Computed values

Formula & Space group & Functional & Remark & net spin moment [μ_B/atom] \\
\hline
Au2CuCs2 & Cmce, orthorhombic & r²SCAN+rVV10 & - & 0.0 \\
Ni4La & R-3m, rhombohedral & r2SCAN meta-GGA & the magnetic order is undecided & 0.2 \\